First-principles data

r²SCAN on HSE06 geometries run on beta-trisilicon tetranitride, P_N defect, charge +1, spin 1/2, on the N site with 3 Si at a mean 1.73 Å, about C3h symmetry, nucleus: N with 3 Si at 1.73 Å, 5.77 Å from the atom with the most spin, mean of 2 alike (remark: this charge is never the stable one; in a test radical the isotropic part was over 25% off the all-electron value) finished: ¹⁴N isotropic hyperfine coupling constant = 0.74 MHz, nitrogen-14 anisotropic hyperfine parameter (A∥ − a)/2 = 0.40 MHz
DD-PBE0 on HSE06 geometries run on wurtzite gallium(III) nitride in P6_3mc, No. 186, Ge_N defect, charge +2, spin 3/2, about C3v symmetry, nucleus: N with 4 Ga at 1.90 to 1.96 Å, 3.32 Å from the atom with the most spin, mean of 3 alike finished: ¹⁴N isotropic hyperfine coupling constant = 2.95 MHz, nitrogen-14 anisotropic hyperfine parameter (A∥ − a)/2 = 1.43 MHz, ¹⁴N NQCC = 0.46 MHz, Voronoi spin population of the atom = 0.076 electrons
DD-PBE0 on HSE06 geometries run on sinoite (disilicon dinitride oxide), Vac_Si defect, charge +1, spin 1/2, about C1 symmetry, nucleus: N with 2 N at 1.29 to 1.31 Å, part of the defect, 2.8 Å from the atom with the most spin (remark: the state is in doubt) finished: ¹⁴N isotropic hyperfine coupling constant = 0.92 MHz, nitrogen-14 anisotropic hyperfine parameter (A∥ − a)/2 = 0.22 MHz, ¹⁴N NQCC = -7.00 MHz, Voronoi spin population of the atom = 0.002 electrons